Computed values

rhombohedral Sc$_2$AlGaO$_6$ (space group R3, rhombohedral) by MACE-MPA-0 (machine-learned potential) → bulk modulus 183 GPa
orthorhombic Al$_3$PN$_2$ (space group Cmc2$_1$, orthorhombic) by DFT (PBE) → bulk modulus 145 GPa
orthorhombic TiPtNiAl$_3$ (space group Amm2, orthorhombic) by SevenNet-l3i5 (machine-learned potential) (remark: doubtful: it relaxed to a cell whose proportions differ from the given one's by over 8%) → bulk modulus 145 GPa
CoAgAl2 (space group P4/mmm) by MACE-MPA-0 (machine-learned potential) → bulk modulus 140 GPa
hexagonal TaNbN$_2$ (space group P-6m2, hexagonal) by DFT (PBEsol) → bulk modulus 356 GPa
monoclinic CdZnCl$_4$ (space group C2/m, monoclinic) by PET-OMAD-S+D3(BJ) (machine-learned potential) → bulk modulus 28 GPa
WC-type ZrTe by DFT-LDA → bulk modulus 110 GPa
orthorhombic WRuO$_4$ (space group Cmmm, orthorhombic) by DFT (PBE) → bulk modulus 252 GPa
monoclinic Ga$_3$Al$_2$As$_2$Sb$_3$ (space group Cm, monoclinic) by MACE-MPA-0 (machine-learned potential) → bulk modulus 53 GPa
HfZr2CN2 (space group P-3m1) by PET-OMat-S (machine-learned potential) → bulk modulus 229 GPa
triclinic TiGe$_3$As$_4$O$_2$ (space group P1, triclinic) by MACE-MPA-0 (machine-learned potential) → bulk modulus 23 GPa
tetragonal Sn$_2$AsP (space group P4/mmm, tetragonal) by DFT (r2SCAN) → bulk modulus 77 GPa
γ′-AlNi$_3$ by EAM (force field) → bulk modulus 185 GPa [lab value: bulk modulus 170 GPa]
trigonal InGaNAs (space group P3m1, trigonal) by PET-OMat-S (machine-learned potential) → bulk modulus 67 GPa
tetragonal HfGeSi$_4$N$_8$ (space group I-4, tetragonal) by PET-MAD-S 1.6 (machine-learned potential) (remark: doubtful: the cell is unstable against strain in DFT) → bulk modulus 227 GPa
orthorhombic Ge$_4$Sn (space group Imm2, orthorhombic) by PET-MAD-S 1.6 (machine-learned potential) → bulk modulus 55 GPa
tetragonal YSc$_4$N$_5$ (space group I4/m, tetragonal) by MACE-MPA-0 (machine-learned potential) → bulk modulus 177 GPa
cubic InN by DFT (r2SCAN) → bulk modulus 140 GPa [lab value: InN (wurtzite, P63mc): bulk modulus 139 GPa (from measured elastic constants)]
orthorhombic Pt$_3$SiGe (space group Cmcm, orthorhombic) by PET-OMat-S (machine-learned potential) → bulk modulus 177 GPa
trigonal ZrSe$_2$ (space group P-3m1, trigonal) by PBE+D3(BJ) → bulk modulus 30 GPa
Hg3ZnS2Te2 (space group Cm) by DFT (PBEsol) → bulk modulus 51 GPa
Ti4Al3Si5 (space group Cm) by MACE-MPA-0 (machine-learned potential) → bulk modulus 129 GPa
tetragonal Li$_2$In$_5$Ag (space group I4/mmm, tetragonal) by DFT (PBEsol) → bulk modulus 48 GPa
MoNa2O6Ti (space group #146) by PET-MAD-S 1.6+D3(BJ) (machine-learned potential) → bulk modulus 114 GPa